Simulation summary

According to r²SCAN, the 189Os Mössbauer effect in Na₃Cd₂OsO₆ (C2/m) has an Os isomer shift relative to a ¹⁸⁹Ir source of -0.14 mm/s.
At the r²SCAN level, the 189Os Mössbauer spectrum of ErOsB2 (Pnma) shows an Os isomer shift relative to a ¹⁸⁹Ir source of -0.06 mm/s.
At the r²SCAN level, the 189Os Mössbauer spectrum of NaYb2OsO6 (Pmn21) shows an Os isomer shift relative to a ¹⁸⁹Ir source of -0.33 mm/s.
At the r²SCAN level, the 189Os Mössbauer effect in Fr₄OsO₆ (R-3c) shows an Os isomer shift relative to a ¹⁸⁹Ir source of -2.60 mm/s.